LDA gives SrCaRh$_4$Sn$_4$ (Cmmm) a D(E) averaged from about 0.2 eV below to about 0.2 eV above E$_F$ of 0.425 states/eV per atom.
optB86b-vdW predicts that CoAuIn$_3$ (P3m1) (under 9 GPa) has a D(E) averaged from about 0.2 eV below to about 0.2 eV above E$_F$ of 0.326 states/eV per atom.